Calculated properties

crystal; case; method; remark; activation barrier (from the adsorbed state) [eV]
OH-terminated monoclinic HfO2(-111) (2.3 terminal and 2.3 bridging OH nm⁻²); "reaction O-H* + Ru(EtCp)2 → O-Ru(EtCp)* + EtCpH (Ru(EtCp)2 = bis(ethylcyclopentadienyl)ruthenium) at a full inhibitor layer of (dimethylamino)trimethylsilane (bound by SiMe3(NMe2) + H* → SiC3H9* + C2H7N; 3.1 per nm²), 1.31 nm² supercell"; ωB97M-V//r²SCAN+rVV10; "not checked against measurements; crowded by its periodic images; from a constrained structure, not a true saddle"; 6.58